First-principles data

compound	space group	case	functional	calculated Eg [eV]
tetragonal LiYS2 (101) surface	I4_1/amd, No. 141	9.7 Å thick film	HSE06	3.4
LiO2Cl	P42/ncm	-	HSE12s	4.8
tetragonal SrMg2Ag4 (100) surface	I4/mmm, No. 139	7.2 Å thick film	HISS	0.0
monoclinic Cs2Cd2SPo2	C2/m, No. 12	-	r2SCAN	1.5
orthorhombic Cu4In	Imma, No. 74	-	r²SCAN+SOC	0.0
Hf2Ta3	-	(001) film, about 9 Å thick ({433} on the underlying cubic axes), with Zr for the outermost Hf	WC	0.0
rhombohedral LaCrAs2 (11-20) surface	R-3m, No. 166	4.0 Å thick film	HSE06	0.0
tetragonal Zr4NbN4	I4/m, No. 87	-	HSE06	0.0